First-principles data

Calculations on a 2D sheet of MoS₃Se₃W₂ (Cm) (N = 2 layers) with PBE+D3(BJ) yield a mean NN distance of 2.444 angstrom, a thickness d from the bottommost to the topmost atom of 9.683 angstrom and an average spacing between adjacent layers of 6.247 angstrom. Calculations on a neutral Mo-on-W antisite in WMoSe4 (C2/m) (24-atom cell, from the pure elements) with r2SCAN+rVV10 yield a defect formation energy of -0.4 eV. With DFT-PBEsol, we obtain for a neutral antimony vacancy (site 2 of 2) in a sheet of GeSSb₂Te₃ (calculated in a cell of 28 atoms) (remark: doubtful) a work function φ of 5.3 eV. With revPBE, we obtain for neutral antisite hafnium on the lead sublattice (site 1 of 2) in HfO₆Pb₂Zr (R3m) (30-site supercell, all Δμ = 0 relative to the elemental phases) (remark: doubtful: it includes the strain energy of another functional's geometry) a defect formation energy of 0.6 eV. With DFT-r2SCAN, we obtain for a substitutional tungsten impurity at the iodine site in ILiO₃ (P3) (sublattice concentration 1/6) a net spin magnetisation per cell of 1 μ_B and a max. atomic spin moment ms of 0.202 μ_B. With PW91, we obtain for a neutral interstitial copper atom in AlGa₃In₄N₈ (Cm) (32-site supercell, all Δμ = 0 relative to the elemental phases) (remark: doubtful: it includes the strain energy of another functional's geometry) a defect formation energy of 4.0 eV. Calculations on PtS₄Sn (C2/m) with DFT-HSE06 yield a calculated Eg (direct) of 2.057 eV. Calculations on CSi₇ (P4̄3m) with MACE-MPA-0 (machine-learned potential) yield an enthalpy of mixing ΔH_mix with respect to pure Fd3̄m carbon and Fd3̄m silicon of 169.5 meV atom⁻¹. Calculations on a neutral H interstitial in Ga3AlAs4 (Amm2) (32-atom cell) with DFT-PBE yield a largest displacement of a host atom of 0.486 angstrom. Calculations on neutral interstitial carbon in CCsN (Amm2) (36-site supercell, all Δμ = 0 relative to the elemental phases) with DFT-PBEsol yield a defect formation energy of 0.4 eV. With SCAN, we obtain for a neutral indium vacancy (site 2 of 4) in ordered In₀.₈Al₀.₂As (Cm) (30-site supercell, all Δμ = 0 relative to the elemental phases) (remark: doubtful: it includes the strain energy of another functional's geometry) a defect formation energy of 3.5 eV. Calculations on a substitutional phosphorus impurity at the selenium site (site 1 of 2) in PtS₂Se₂Sn (P3m1) (sublattice concentration 1/8) with DFT-HSE06 yield a max. atomic spin moment ms of 0.177 μ_B.